Computed values

DFT (PBEsol) run on Ag2HgO4 (space group I41/a) finished: shear modulus (Hill average) = 32.16 GPa, Young's modulus (Hill average) = 87.83 GPa, elastic constant C11 = 156.7 GPa, elastic constant C12 = 92.26 GPa, elastic constant C13 = 82.56 GPa
DD-RSH-CAM run on tetragonal BaMgO2 (space group P4/nmm, tetragonal) finished: calculated band gap = 5.55 eV
DFT (PBEsol) run on tetragonal AsLuOZn (space group P4/nmm, tetragonal) finished: bulk modulus = 86 GPa
DFT (r2SCAN) run on orthorhombic Mo4NbTa (space group Cmmm, orthorhombic), under +4.5% shear between [100] and [001] (remark: without LO-TO splitting) finished: highest zone-center phonon frequency = 272 cm-1